Simulation summary

hybrid DFT (HSE06) gives the (10-10) surface plane of Ti<sub>6</sub>Pb<sub>2</sub>O in #164 (thickness t = 5.1 Å) (remark: doubtful: it includes the strain energy of another functional's geometry) a surface energy of 1.40 J/m².